r²SCAN run on CuVS3 in C222_1, #20, (110)-oriented surface finished: γ_surf = 0.1 J/m2
r2SCAN+rVV10 run on Sr9Bi2Te6 in P-1, #2, (011)-oriented surface (remark: may be polar) finished: γ_surf = 0.8 J/m2
r2SCAN+rVV10 run on BiAlS3 in P2_1/m, #11, (001)-oriented surface finished: γ_surf = 0.1 J/m2
r2SCAN+rVV10 run on 6H-SiC, (20-23)-oriented surface (remark: may be polar) finished: γ_surf = 3.8 J/m2; vs expt.: SiC (hexagonal, P63mc): mean surface energy 3 J/m²
r²SCAN run on TiVO3 in R3c, #161, (0001)-oriented surface (remark: may be polar) finished: γ_surf = 1.7 J/m2
LDA run on Sr4PtBO3N in P4/nmm, (001) surface finished: γ_surf = 0.7 J/m2
r2SCAN+rVV10 run on Zr2Ta2W3O2 in I4/mmm, #139, (110)-oriented surface finished: γ_surf = 2.9 J/m2
r²SCAN run on Cd15Zn16AlPTe31 in P1, #1, (1-10)-oriented surface finished: γ_surf = 0.3 J/m2
r²SCAN run on CuGaSi2As4 in I-42m, (211) surface finished: γ_surf = 0.8 J/m2
r²SCAN run on LaNb2O6 in Pmma, (011) surface finished: γ_surf = 1.2 J/m2
r2SCAN+rVV10 run on Pb2Ac2O7 in Fd-3m, #227, (111)-oriented surface (remark: may be polar) finished: γ_surf = 1.2 J/m2
r²SCAN run on TiW4C5 in P6_3/mmc, #194, (0001)-oriented surface finished: γ_surf = 4.2 J/m2
r²SCAN run on MgAl2GeP4 in Pmn2_1, #31, (230)-oriented surface finished: γ_surf = 0.8 J/m2
r²SCAN run on Ti10Ge5N18 in Cm, (001) surface finished: γ_surf = 0.1 J/m2
r2SCAN+rVV10 run on LiVO2(OH)2 in C2, (100) surface finished: γ_surf = 0.3 J/m2
r²SCAN run on ordered Mg0.75Cd0.25Te in P-4m2, #115, (114)-oriented surface finished: γ_surf = 0.4 J/m2
r2SCAN+rVV10 run on (CO2)(SO2F2) in Cmm2, #35, (101)-oriented surface finished: γ_surf = 0.1 J/m2
r²SCAN run on NaBa2SrCaB3N6 in C2/m, (100) surface finished: γ_surf = 2.0 J/m2
r²SCAN run on Bi8In3IrTa3SbO28 in P1, #1, (-111)-oriented surface (remark: may be polar) finished: γ_surf = 0.9 J/m2
r²SCAN run on ordered Ta0.75Nb0.25N in P-62m, #189, (21-30)-oriented surface finished: γ_surf = 3.0 J/m2
r²SCAN run on TiTa2C3 in Immm, (103) surface finished: γ_surf = 1.8 J/m2
r²SCAN run on LiZn6RuMo16O56 in P1, #1, (10-1)-oriented surface (remark: may be polar) finished: γ_surf = 0.3 J/m2
r2SCAN+rVV10 run on BaSnSb2 in I4/mcm, #140, (211)-oriented surface finished: γ_surf = 0.6 J/m2
r2SCAN+rVV10 run on Na4TiTeSe3 in Pnma, #62, (001)-oriented surface finished: γ_surf = 0.3 J/m2